First-principles data

adsorbate-free TiN(100) paired with non-crystalline HfO$_2$ bearing 6.7 OH per square nanometre, initial uptake of tetrakis(dimethylamido)hafnium after the inhibitor pyridine (100 Pa; a full layer wherever it stays), gas-phase precursor at a pressure of 10 Pa | transition-state theory on optB88-vdW//r2SCAN+rVV10 (no better than guessing on published processes) (remark: r2SCAN+rVV10 missed its lab check on sticking probabilities; first steps on ideal surfaces, not a film's selectivity; one patch of a glass that a learned potential made; this approach missed its lab check on selectivity; uptake on TiN(100) may be too low) | orders of magnitude in uptake-rate ratio, TiN(100) over HfO$_2$, at 150 °C -72.1 | orders of magnitude in uptake-rate ratio, TiN(100) over HfO$_2$, at 250 °C -60.5 | orders of magnitude in uptake-rate ratio, TiN(100) over HfO$_2$, at 350 °C -52.6